DFT results

Crystal	Space group	Case	Method	Remark	Result
Ba2IrPdO6 (barium iridium palladium oxide)	Fm-3m	constrained to the Ba2IrNiO6 lattice	PBEsol+SOC	-	theoretical energy band gap 0.00 eV
Ti-Mo-Ni compound Ti2MoNi	Fm-3m	-	DFT-HSE06	doubtful: it includes the strain energy of another functional's geometry	E_f -0.25 eV/atom
NiGaSe2 (nickel gallium selenide)	Pmm2	-	MACE-MPA-0 (machine-learned potential)	doubtful: it relaxed to a cell whose proportions differ from the given one's by over 8%	V/N 21.3 A^3/atom
Cd1 Mg2 Se4 Te1 Zn2	Cm	Cm configuration, 47% heteroatomic pairs	DFT-PBEsol	-	V/N 26.2 A^3/atom